DFT results

Crystal & Symmetry & Theory & Result \\
\hline
tetragonal SrCa$_{2}$LaLuFe$_{2}$Nb$_{2}$As$_{2}$N$_{6}$S & I4mm & r²SCAN & largest atomic moment 2.84 μB; magnetisation 0.00 T; size of the spin polarisation at Fermi level 0.00 %; lead of parallel spins over the best other order -333 meV per magnetic atom \\
monoclinic MnMoO(PO$_{4}$) & C2/c & r²SCAN & bulk modulus 155 GPa \\